Computed values

| Formula | Case | Method | Remark | Result |
|---|---|---|---|---|
| (101) surface of α-cristobalite SiO₂ with 4.9 fluorine atoms per square nanometer | etch step (*O)2SiF2 + CHF3(g) → (*O)SiF3 + *OCHF2 (CHF3 breaking the Si-O back bond; once the site has reacted with 1 HF), 1.63 nm² cell | RPBE//r2SCAN+rVV10 | not checked against measurements | reactant adsorption energy (negative if bound) 0.17 eV; relative energy of the product (separated reactants = 0) 0.88 eV; reaction energy from separated reactants to product at the most favorable site found 0.65 eV |
| H-covered Si(111) surface, apart from the reacting sites | reaction Si2H6(g) → SiH3* + SiH3* (dissociative adsorption) at two neighbouring top atoms (bare Si and bare Si), 1.15 nm² cell | RPBE//r2SCAN+rVV10 | not checked against measurements | adsorption energy before reaction (negative if bound) 0.27 eV; product energy referenced to the separated reactants -2.05 eV |